Computed values

Ga interstitial near the amorphous Al2O3/amorphous InGaZn4O7 interface, in a-InGaZn4O7, 1.0 Å from interface 1, nearest neighbours 5 O (q = +3) and 3 O + 1 Zn (q = +1); TASK (remark: one site in one model; a metastable level in HSE06; includes a wider rearrangement of the stack; the defect moves or rebonds away from this site; the same calculation in HSE06 missed its lab check); transition level above valence band of amorphous InGaZn4O7 (+2/+1): 1.38 eV
O interstitial near the amorphous HfO2/amorphous InGaZn4O7 interface, 1.6 Å deep into amorphous HfO2 (interface 2), Q = +2 bonded to 1 O, Q = -2 bonded to 1 Hf + 1 In + 2 Zn; TASK (remark: one site in one model; a metastable level in HSE06; the glass itself may hold the carrier; the defect moves or rebonds away from this site; its depth differs with its charge; the same calculation in HSE06 missed its lab check); transition level above valence band of amorphous InGaZn4O7 (0/-1): 0.89 eV